RPBE//r2SCAN+rVV10 gives the reaction H(surface) + HCl(g) → Cl(surface) + H2(g) on partially Cl-substituted Si(100)-(2×1):H (one H per dimer atom, 3.4 H nm⁻² exchanged for Cl) (1.18 nm² surface cell) (remark: r2SCAN+rVV10 missed its lab check on metals) a mean reaction energy between zero coverage and this coverage of -0.62 eV and an average ΔE of reaction over the coverage range from 1.7 per nm² to the present coverage of -0.60 eV.